According to r²SCAN, orthorhombic RuTaO₄ (Cmmm) has a modulus of rigidity of 84 GPa and a Young modulus of 226 GPa.